Calculated properties

| Compound | Case | Theory | Remark | Result |
|---|---|---|---|---|
| Al(N(CH3)2)3 adsorbed on Al-terminated RuAl(100) precovered with 1.9 (EtCp) per nm² | cell cross-section 1.61 nm^2 | r²SCAN+rVV10//rev-vdW-DF2 | the layer has a lower arrangement that the search missed; the search may have missed a lower arrangement of the layer; a rough estimate, and no saddle | ΔE_pen of the molecule through the layer, relative to the free gas-phase molecule 0.66 eV |
| Al(N(CH3)2)3 adsorbed on Al/Cu-terminated θ-CuAl2(101) | - | detailed balance with unit sticking on RPBE//rev-vdW-DF2 | the same calculation in rev-vdW-DF2 missed its lab check on binding energies | log10(kd/s⁻¹) for desorption at 200 °C 12.1; log10(kd/s⁻¹) for desorption at 300 °C 13.2; log10(kd/s⁻¹) for desorption at 400 °C 14.0 |
| α-cristobalite SiO2(101) surface with 4.9 single silanol groups per nm² | band of the O-H stretch of weakly hydrogen-bonded OH bonded to Si (2 modes per cell) at the reacting site after the step Al-O-H* + HfCl4 → Al-O-HfCl3* + HCl (earlier: AlMe3 monomer binds at O-H and loses Me as CH4, then H2O replaces the grafted group's Me with OH, releasing CH4 (twice)), supercell cross-section 1.6 nm² | rev-vdW-DF2 | the product may have lower forms | average interatomic distance in the bonds that stretch 0.977 Å |
| amorphous 3:1:1 indium-gallium-zinc oxide | Ga atom (bonded to 5 O; to 6 O without the defect; 3.57 Å from the defect) at interstitial H (charge -1; as H on metal; nearest metals In at 1.8 Å, In at 2.2 Å, In at 2.8 Å, Ga at 3.6 Å and In at 3.6 Å) | LAK on r²SCAN geometries | such values missed their lab check; a learned potential made the glass; the structure isn't a minimum in HSE06; usually not the lowest form at this charge; includes a lasting rearrangement of the glass | ⁷¹Ga quadrupolar coupling constant C_Q -19.8 MHz |